* ordered Ga$_{0.25}$Al$_{0.75}$P (P$\bar{4}$3m), C$_{\mathrm{P}}$ center, ordered alloy, at the chemical-potential limit that minimizes the defect formation energy, μ_C = 0 eV and μ_P = -1.05 eV referenced to the elements: r²SCAN with HSE06 band edges (remark: not checked against measurements) formation energy E$_{f}$ of the defect with charge -1 for a Fermi level at the top of the valence band 2.36 eV, defect formation energy E^f for a mid-gap Fermi level 1.21 eV
* InAl3As4 (P-43m), Na on Al's site, an ordered alloy, in the growth that favours it most, with chemical potentials relative to the elements of -0.92 eV for Na and -1.14 eV for Al: r²SCAN with HSE06 band edges (remark: an unsure finite-size correction; not checked against measurements) formation energy E$_{f}$ of the defect with charge +4 for a Fermi level at the top of the valence band 2.86 eV
* rhombohedral antimony tritelluride, Co$_{\mathrm{Sb}}$ center, dopant-favourable growth limit, (Δμ_Co, Δμ_Sb) = (-0.37, -0.14) eV with respect to the elements: r²SCAN+rVV10 with HSE06 band edges (remark: an unsure finite-size correction; not checked against measurements) formation energy E$_{f}$ of the defect with charge -1 for a Fermi level at the top of the valence band 1.02 eV, formation energy E$_{f}$ of the defect with charge -2 for a Fermi level at the top of the valence band 1.19 eV, defect formation energy E^f for a mid-gap Fermi level 0.76 eV
* MgZnSe2 (P-4m2), Ta on Mg's site, an ordered alloy, in the growth that favours it most, with chemical potentials relative to the elements of -0.11 eV for Ta and -1.5 eV for Mg: r²SCAN+rVV10 with HSE06 band edges (remark: an unsure finite-size correction; not checked against measurements) formation energy E$_{f}$ of the defect with charge +3 for a Fermi level at the top of the valence band -1.42 eV
* hexagonal indium mononitride, Fe$_{\mathrm{i}}$ center, μ_Fe − μ_Fe(elemental) = -0.11 eV: r²SCAN with HSE06 band edges (remark: an unsure finite-size correction; a lower state may be missing; the defect may not keep this charge in a larger cell; not checked against measurements) formation energy E$_{f}$ of the defect with charge +4 for a Fermi level at the top of the valence band 0.77 eV
* inverse spinel dizinc stannate (P4$_{1}$22), Ar$_{\mathrm{i}}$ center, using elemental reference phases for the atomic chemical potentials: HSE (remark: a lower state may be missing; not checked against measurements) formation energy E$_{f}$ of the defect with charge 0 for a Fermi level at the top of the valence band 6.07 eV
* B1 lead sulphide, Mg$_{\mathrm{Pb}}$ center, dopant-favourable growth limit, (Δμ_Mg, Δμ_Pb) = (-2.06, 0) eV with respect to the elements: r²SCAN+rVV10 with HSE06 band edges (remark: not checked against measurements) formation energy E$_{f}$ of the defect with charge 0 for a Fermi level at the top of the valence band 0.53 eV, defect formation energy E^f for a mid-gap Fermi level 0.53 eV
* cristobalite-like germanium(IV) selenide (I$\bar{4}$2d), Ta$_{\mathrm{i}}$ center, dopant-favourable growth limit, μ_Ta − μ_Ta(elemental) = -1.97 eV: r²SCAN+rVV10 with HSE06 band edges (remark: a lower state may be missing; an unsure finite-size correction; not checked against measurements) formation energy E$_{f}$ of the defect with charge +3 for a Fermi level at the top of the valence band 1.08 eV
* Zn4SeS3 (P-43m), Zr on Zn's site, an ordered alloy, in the growth that favours it most, with chemical potentials relative to the elements of -1.83 eV for Zr and -0.07 eV for Zn: r²SCAN with HSE06 band edges (remark: not checked against measurements) formation energy E$_{f}$ of the defect with charge +2 for a Fermi level at the top of the valence band -1.34 eV, formation energy E$_{f}$ of the defect with charge +1 for a Fermi level at the top of the valence band 0.28 eV, formation energy E$_{f}$ of the defect with charge 0 for a Fermi level at the top of the valence band 2.80 eV, formation energy E$_{f}$ of the defect with charge -1 for a Fermi level at the top of the valence band 5.89 eV, formation energy E$_{f}$ of the defect with charge -2 for a Fermi level at the top of the valence band 9.34 eV, defect formation energy E^f for a mid-gap Fermi level 1.69 eV
* rhombohedral barium titanium oxide, N$_{\mathrm{O}}$ center, using elemental reference phases for the atomic chemical potentials: HSE (remark: an unsure finite-size correction; not checked against measurements) formation energy E$_{f}$ of the defect with charge +5 for a Fermi level at the top of the valence band -2.08 eV
* 2H-MoTe2 (P63/mmc), Sn on Mo's site, in the growth that favours it most, with chemical potentials relative to the elements of -0.58 eV for Sn and -0.92 eV for Mo: r²SCAN+rVV10 with HSE06 band edges (remark: not checked against measurements) formation energy E$_{f}$ of the defect with charge +2 for a Fermi level at the top of the valence band 2.65 eV, formation energy E$_{f}$ of the defect with charge +1 for a Fermi level at the top of the valence band 2.37 eV, formation energy E$_{f}$ of the defect with charge 0 for a Fermi level at the top of the valence band 2.67 eV, formation energy E$_{f}$ of the defect with charge -1 for a Fermi level at the top of the valence band 3.25 eV, formation energy E$_{f}$ of the defect with charge -2 for a Fermi level at the top of the valence band 4.22 eV, defect formation energy E^f for a mid-gap Fermi level 2.66 eV
* α-MoO3 (Pnma), interstitial P, with the pure elements as reservoirs: HSE (remark: a lower state may be missing; an unsure finite-size correction; not checked against measurements) formation energy E$_{f}$ of the defect with charge +5 for a Fermi level at the top of the valence band -13.71 eV
* quartz-type germanium oxide, Ni$_{\mathrm{Ge}}$ center, dopant-favourable growth limit, (Δμ_Ni, Δμ_Ge) = (-1.58, -3.08) eV with respect to the elements: r²SCAN with HSE06 band edges (remark: not checked against measurements) formation energy E$_{f}$ of the defect with charge +3 for a Fermi level at the top of the valence band -0.73 eV, formation energy E$_{f}$ of the defect with charge +1 for a Fermi level at the top of the valence band 2.09 eV, formation energy E$_{f}$ of the defect with charge 0 for a Fermi level at the top of the valence band 3.33 eV, formation energy E$_{f}$ of the defect with charge -1 for a Fermi level at the top of the valence band 5.96 eV, formation energy E$_{f}$ of the defect with charge -2 for a Fermi level at the top of the valence band 10.99 eV, defect formation energy E^f for a mid-gap Fermi level 3.21 eV
* luzonite-type Ga$_{0.75}$Al$_{0.25}$As, Pt$_{\mathrm{Ga}}$ center, ordered alloy, at the chemical-potential limit that minimizes the defect formation energy, μ_Pt = -1.24 eV and μ_Ga = -0.64 eV referenced to the elements: r²SCAN with HSE06 band edges (remark: not checked against measurements) formation energy E$_{f}$ of the defect with charge +2 for a Fermi level at the top of the valence band 2.27 eV, formation energy E$_{f}$ of the defect with charge +1 for a Fermi level at the top of the valence band 2.33 eV, formation energy E$_{f}$ of the defect with charge 0 for a Fermi level at the top of the valence band 2.67 eV, formation energy E$_{f}$ of the defect with charge -1 for a Fermi level at the top of the valence band 3.48 eV, formation energy E$_{f}$ of the defect with charge -2 for a Fermi level at the top of the valence band 4.79 eV, formation energy E$_{f}$ of the defect with charge -3 for a Fermi level at the top of the valence band 6.66 eV
* zircon-type hafnium(IV) silicate, Na$_{\mathrm{Si}}$ center, dopant-favourable growth limit, (Δμ_Na, Δμ_Si) = (-2.61, -7.1) eV with respect to the elements: r²SCAN with HSE06 band edges (remark: not converged with the cell's size; not checked against measurements) formation energy E$_{f}$ of the defect with charge +3 for a Fermi level at the top of the valence band 3.23 eV, formation energy E$_{f}$ of the defect with charge +2 for a Fermi level at the top of the valence band 4.11 eV, formation energy E$_{f}$ of the defect with charge +1 for a Fermi level at the top of the valence band 5.35 eV, formation energy E$_{f}$ of the defect with charge 0 for a Fermi level at the top of the valence band 7.08 eV, formation energy E$_{f}$ of the defect with charge -1 for a Fermi level at the top of the valence band 9.70 eV, formation energy E$_{f}$ of the defect with charge -2 for a Fermi level at the top of the valence band 11.95 eV
* Bi$_{3}$SbTe$_{6}$ (R$\bar{3}$m), Pd$_{\mathrm{i}}$ center, ordered phase of the alloy, optimal growth conditions for incorporation, Pd chemical potential -0.87 eV relative to its elemental reference: r²SCAN+rVV10 with HSE06 band edges (remark: a lower state may be missing; the defect may not keep this charge in a larger cell; not checked against measurements) formation energy E$_{f}$ of the defect with charge +4 for a Fermi level at the top of the valence band 1.94 eV, formation energy E$_{f}$ of the defect with charge +3 for a Fermi level at the top of the valence band 1.61 eV, formation energy E$_{f}$ of the defect with charge +2 for a Fermi level at the top of the valence band 1.33 eV, formation energy E$_{f}$ of the defect with charge +1 for a Fermi level at the top of the valence band 1.15 eV